Computed values

a-SiO2 surface at a coverage of 4.1 OH/nm², band of the wag of CH2 bonded to C and N (2 modes per cell) at the reacting site after the step O-H* + O-Hf(NEtMe)3* → (O)2Hf(NEtMe)2* + HNEtMe (earlier: Hf(NEtMe)4 binds at O-H and loses NEtMe as HNEtMe), cell covering 1.5 square nanometres / GGA-PBEsol (remark: such values missed their lab check in r2SCAN+rVV10; one small patch, and a learned potential made the glass; the product may have lower forms) / intensity-weighted mean harmonic frequency 1311 cm-1
*N2H4 + *F → *NH2NH + *HF on W(110) / r2SCAN+rVV10//rev-vdW-DF2 (remark: the same calculation in rev-vdW-DF2 missed its lab check; a lower minimum lies just before the saddle) / activation energy Ea (reference: reactants adsorbed separately) 0.90 eV